DFT results

MnFeInGa in Pmmm (-3% biaxial strain in the (010) plane) was studied in HSE06, where its computed E_gap equals 0.00 eV.
InGa4As2Sb3 in Imm2 ((001) biaxial strain, ε = +2%) was studied in PBEsol+D3(BJ) (remark: doubtful: the gap is so narrow that the bands may be crossed or inverted), where its computed E_gap equals 0.02 eV.
Within PET-MAD-S 1.6 (machine-learned potential), Mg2ZnGa5 in Cmmm is found to have a V/N of 17.6 Å³/atom.
Fr2Tl2I3Br in Pm was studied in r²SCAN, where its mean separation ⟨d⟩ between bromine and its 6 closest neighbors equals 3.608 angstrom and its mean separation ⟨d⟩ between iodine and its 6 closest neighbors equals 3.729 angstrom.
As measured, CdSc2S4 (spinel, Fd-3m) has an optical gap of 2.3 eV (optical absorption). CdSc2S4 in P-42m was studied in HSE06, where its computed minimum vertical band gap equals 3.495 eV, its hole eff. mass (directional harmonic avg.) equals 1.592 mₑ, its shear modulus (VRH average) equals 12.08 GPa, its modulus of elasticity (Hill average) equals 32.14 GPa, its elastic constant C11 equals 42.90 GPa and its elastic constant C12 equals 30.54 GPa.
Within r²SCAN, Li12SbAs3 in Pm-3m is found to have a hole eff. mass (directional harmonic avg.) of 0.342 mₑ and a mixing energy relative to Li3Sb and Li3As in the Fm-3m structure of 9.971 meV/atom.
V2Al in Cmcm (under an applied pressure of 6 GPa) was studied in r²SCAN, where its DOS within ~0.2 eV of E_F equals 0.796 states/eV per atom.
Nb5MoCN5 in P3m1 was studied in rev-vdW-DF2 (remark: doubtful: it includes the strain energy of another functional's geometry), where its enthalpy of formation equals -1.05 eV/atom.
Within r²SCAN, Ti4IrCu3 in P4mm is found to have a V/N of 14.4 Å³/atom.
RuCoPbO6 in P312 (at 2 GPa) was studied in HSEsol (remark: doubtful), where its computed E_gap equals 1.05 eV.
Within HSE06, Ir4Cu3 in R3 is found to have a V/N of 13.2 Å³/atom.
Within PBEsol, LaYTl2TeS3 in Pm is found to have an ε(0) of 21.2.
Within rev-vdW-DF2, CaCuP in P6_3/mmc is found to have a V/N of 18.3 Å³/atom.
Within LDA, CdZn3S2Te2 in R3m is found to have a V/N of 24.2 Å³/atom.
Within PBEsol, Li4NBr in R-3m is found to have a V/N of 13.4 Å³/atom.
Within PBEsol, YTlSe2 in P6_3/mmc ((0001) biaxial strain, ε_∥ = +2%, ε_⊥ = 0) is found to have an energy relative to the unstrained structure of 6.690 meV/atom and a mean in-plane stress (negative in compression) of 1.857 GPa.
Mg3Zn4O7 in R3m ((0001) biaxial strain, ε = +1%) was studied in HSE06, where its computed E_gap equals 2.97 eV.
Within r²SCAN, TiPdCuIn in F-43m is found to have a DOS within ~0.2 eV of E_F of 0.487 states/eV per atom, a ⟨v_F⟩ of 3.563 10⁵ m/s, a directionally averaged bare plasma frequency of 3.306 eV and a (ρλ)_avg over directions of 17.40 10⁻¹⁶ Ω m².
rubidium hexafluoroplatinate(IV) in Fm-3m was studied in PBEsol, where its lowest ω_opt(Γ) (< 0 if imaginary) equals 50.86 cm⁻¹.
Zn3Hg3SeTe5 in Pmm2 was studied in OFR2 (remark: doubtful: the gap is so narrow that the bands may be crossed or inverted), where its computed minimum vertical band gap equals 0.087 eV.
Y2LaInO in P4/mmm was studied in HSE06, where its DOS within ~0.2 eV of E_F equals 0.568 states/eV per atom.
Within PBEsol, Bi2SO6 in C2/c is found to have a V/N of 13.0 Å³/atom.
CsSrAs in P4/nmm was studied in optB88-vdW, where its hole eff. mass (directional harmonic avg.) equals 1.023 mₑ.
Within evGW@r²SCAN, CdMgSSe in Pmm2 is found to have a computed E_gap of 3.42 eV.